Computed values

Within DD-r2SCAN, a substitutional O impurity at the F site adjacent to a substitutional O impurity at the F site in CaF2 (space group Fm-3m) (most stable configuration of each charge state) (remark: not checked against measurements) is found to have a relaxation volume ΔV_rel of the +1 charge state, Fermi energy at the valence band edge of 7.3 Å³ and a charge-state +1 relaxation volume, Fermi level pinned to the conduction band edge of 18.7 Å³. Within r2SCAN, a substitutional Pt dopant adjacent to O at an interstitial site in Si (most stable configuration of each charge state) is found to have a relaxation volume ΔV_rel of the -1 charge state, Fermi energy at the valence band edge of 10.2 Å³, a charge-state -1 relaxation volume, Fermi level pinned to the conduction band edge of 13.0 Å³, a biaxial strain coefficient of the defect formation energy ((001) plane, tensile positive), lowest value over all orientations, charge state -1, Fermi energy at the valence-band edge of -124 meV/%, a biaxial strain coefficient of the defect formation energy ((001) plane, tensile positive), highest value over all orientations, charge state -1, Fermi energy at the valence-band edge of 14 meV/%, a strain derivative of the defect formation energy for uniaxial stress along [110] (tensile strain positive), charge state -1, EF at the VBM, minimum over defect orientations of -138 meV/% and an upper limit over orientations of the formation energy vs. tensile strain slope, uniaxial stress along [110], charge -1, Fermi energy at the valence band edge of 22 meV/%. A C-on-Si antisite adjacent to a substitutional vanadium impurity at the Si site in 4H-SiC (space group P6_3mc) (most stable configuration of each charge state) was studied in r2SCAN (remark: not checked against measurements), where its relaxation volume ΔV_rel of the -1 charge state, Fermi energy at the valence band edge equals -4.1 Å³, its charge-state -1 relaxation volume, Fermi level pinned to the conduction band edge equals -4.4 Å³, its strain derivative of the defect formation energy, dE_f/dε, for biaxial tension in the (001) plane, q = -1, EF at the VBM equals 98 meV/%, its strain derivative of the defect formation energy for uniaxial stress along [100] (tensile strain positive), charge state -1, EF at the VBM, minimum over defect orientations equals 14 meV/% and its upper limit over orientations of the formation energy vs. tensile strain slope, uniaxial stress along [100], charge -1, Fermi energy at the valence band edge equals 55 meV/%. Re on Ga's site in zinc-blende GaP (space group F-43m) (in its lowest form at each charge) was studied in r2SCAN (remark: not checked against measurements), where its relaxation volume in charge state 0 equals -1.5 Å³, its strain derivative of the formation energy in charge state 0 under tensile biaxial strain in the (001) plane equals 10 meV/% and its strain coefficient of the formation energy for uniaxial stress along [110], tension positive, charge state q = 0 equals 5 meV/%. Within HSE06, a substitutional Sn dopant adjacent to a C vacancy in C (space group Fd-3m) (most stable configuration of each charge state) is found to have a relaxation volume in charge state 0 of 10.3 Å³, a strain derivative of the formation energy in charge state 0 under tensile biaxial strain in the (001) plane of -531 meV/%, a rate of change of the formation energy with uniaxial-stress tensile strain along [110], q = 0, lowest value over orientations of -404 meV/% and a rate of change of the formation energy with uniaxial-stress tensile strain along [110], q = 0, highest value over orientations of -121 meV/%. Within HSE06, a substitutional Sr impurity at the Zr site adjacent to a substitutional Ti impurity at the Zr site in monoclinic ZrO2 (most stable configuration of each charge state) (remark: the pair may not be bound; not checked against measurements) is found to have a relaxation volume ΔV_rel of the -3 charge state, Fermi energy at the valence band edge of 13.0 Å³ and a charge-state -3 relaxation volume, Fermi level pinned to the conduction band edge of 14.7 Å³. Within DD-r2SCAN, a substitutional Al impurity at the Mg site adjacent to a substitutional Li impurity at the Mg site in MgO (most stable configuration of each charge state) (remark: not checked against measurements) is found to have a relaxation volume in charge state 0 of -4.7 Å³, a min. slope of formation energy vs. (001) biaxial tensile strain across orientational variants of the defect, charge 0 of 72 meV/%, a maximum dE_f/dε over defect orientations for biaxial tensile strain in the (001) plane, charge state 0 of 81 meV/%, a rate of change of the formation energy with uniaxial-stress tensile strain along [110], q = 0, lowest value over orientations of 32 meV/% and a rate of change of the formation energy with uniaxial-stress tensile strain along [110], q = 0, highest value over orientations of 44 meV/%. Within HSEsol, Sn on Ga's site next to Zn on Ga's site in β-Ga2O3 (space group C2/m) (in its lowest form at each charge) (remark: not checked against measurements) is found to have a relaxation volume in charge state 0 of 9.4 Å³, a strain derivative of the formation energy in charge state 0 under tensile biaxial strain in the (001) plane of -156 meV/% and a strain coefficient of the formation energy for uniaxial stress along [100], tension positive, charge state q = 0 of -32 meV/%. Within HSE06, a substitutional La impurity at the Hf site adjacent to a missing O atom in HfO2 (space group Pca2_1) (most stable configuration of each charge state) (remark: not checked against measurements) is found to have a relaxation volume in charge state 0 of 8.8 Å³. Within r2SCAN, a substitutional N impurity at the O site adjacent to a substitutional Sc impurity at the Hf site in ordered Hf0.5Zr0.5O2 (space group Pc) (ordered phase of the alloy, minimum-energy defect configuration at each q) (remark: not checked against measurements) is found to have a relaxation volume in charge state 0 of 4.5 Å³, a strain derivative of the formation energy in charge state 0 under tensile biaxial strain in the (001) plane of -23 meV/% and a strain coefficient of the formation energy for uniaxial stress along [100], tension positive, charge state q = 0 of 57 meV/%. As at an interstitial site in rhombohedral LaAlO3 (space group R-3c) (in the lowest-energy configuration along its migration path) was studied in PBEsol (remark: rough, as the host's stress is far from linear; not checked against measurements), where its relaxation volume ΔV_rel of the +3 charge state, Fermi energy at the valence band edge equals 25.8 Å³ and its charge-state +3 relaxation volume, Fermi level pinned to the conduction band edge equals 22.3 Å³. A substitutional Fe impurity at the Ga site adjacent to a native N interstitial in GaN (most stable configuration of each charge state) was studied in DD-r2SCAN (remark: not checked against measurements), where its relaxation volume ΔV_rel of the -1 charge state, Fermi energy at the valence band edge equals 10.4 Å³, its charge-state -1 relaxation volume, Fermi level pinned to the conduction band edge equals 4.3 Å³, its strain derivative of the defect formation energy, dE_f/dε, for biaxial tension in the (001) plane, q = -1, EF at the VBM equals -211 meV/%, its strain derivative of the defect formation energy for uniaxial stress along [100] (tensile strain positive), charge state -1, EF at the VBM, minimum over defect orientations equals -108 meV/% and its upper limit over orientations of the formation energy vs. tensile strain slope, uniaxial stress along [100], charge -1, Fermi energy at the valence band edge equals -53 meV/%. Within r2SCAN, O at an interstitial site in VSi2 (space group P6_222) (another low-energy site, O with 2 Si and 1 V neighbors, 1.39 Å from the nearest ideal Si lattice position) (remark: rough, from a coarse k-mesh) is found to have a relaxation volume of 10.8 Å³. Within r2SCAN, interstitial C next to a vacancy of Ru in Ru2Si (space group Pnma) (vacancy on the 4c Ru site whose nearest neighbor is Si at 2.45 Å) is found to have a ΔV_rel, 192-site supercell of 3.8 Å³, a minimum interatomic distance between the defect atom and Si of 1.84 Å, a d(C–vac) of 2.02 Å and a Q_Bader(C), defect atom of -1.30 e. Within r2SCAN, P_i diffusion in Ta2N (space group P-31m) (in its stable configuration P displaces N and occupies its site, at the highest-energy transition state for 3D diffusion, P coordinated by 6 Ta and 1 N, host N off its regular sites) (remark: rough, from a coarse k-mesh) is found to have a relaxation volume of 19.1 Å³. A substitutional Sc impurity at the Zn site in ZnSe (most stable configuration of each charge state) was studied in r2SCAN (remark: not checked against measurements), where its relaxation volume ΔV_rel of the +1 charge state, Fermi energy at the valence band edge equals 14.8 Å³, its charge-state +1 relaxation volume, Fermi level pinned to the conduction band edge equals 25.3 Å³, its strain derivative of the defect formation energy, dE_f/dε, for biaxial tension in the (001) plane, q = +1, EF at the VBM equals -50 meV/% and its strain derivative of the defect formation energy under uniaxial tension along [110], charge state +1, Fermi level at the VBM equals -25 meV/%.